Simulation summary

r2SCAN+rVV10 run on Na3BiSe3 (sodium bismuth selenide) [Pnma] finished: shear modulus μ = 10 GPa, Young's modulus = 26 GPa